Calculated properties

formula, case, method, remark, result
"aqueous conversion of [Hf(C3H2O4)(H2O)6]²⁺ (square antiprismatic, singlet, ligand bound by 2 carboxyl O) to [Hf(C3H3O4)(OH)(H2O)4]²⁺ (pentagonal bipyramidal, singlet, ligand bound by 2 carboxyl O, protonated at carboxyl O)", "balanced by liquid water; ligand, in any protonation state: malonate", ωB97M-V/SMD//B3LYP-D4 with no outer waters, not checked against measurements, standard free energy change ΔG° at 25 °C 8.5 kJ mol⁻¹
"dissociative (e,2e) reaction of gas-phase CF3CHFCHF2 leading to atomic F and rearranged CHF2CHCF3⁺", "parent molecule: 1,1,1,2,3,3-hexafluoropropane", CCSD(T)//ωB97X-D3(BJ), -, thermodynamic threshold (T = 0 K) 13.81 eV
clean p(2×2)-reconstructed Ge(100) surface with asymmetric dimers compared with amorphous SiO2 bearing 4.1 OH groups per nm², "initial uptake of SiCl4 with no inhibitor, precursor partial pressure 10 Pa", transition-state theory on r2SCAN+rVV10 (no better than guessing on published processes), "this method missed its lab check on sticking probabilities; first steps on ideal surfaces, not a film's selectivity; one patch of a glass that a learned potential made; the reference surface relaxed to a lower form; the slab has a lower form; this approach missed its lab check on selectivity; uptake on bare Ge may be too low", log10[r_uptake(bare Ge)/r_uptake(SiO2)] at 400 °C 4.7
one Fe atom on defect-free freestanding single-layer 1H-MoTe2, "adsorption site, 63-atom periodic sheet", r2SCAN+rVV10, -, "E_HOMO − E_vac (atom side) -4.14 eV; bottom empty electronic level, measured from the vacuum level on the side where the atom sits -3.82 eV"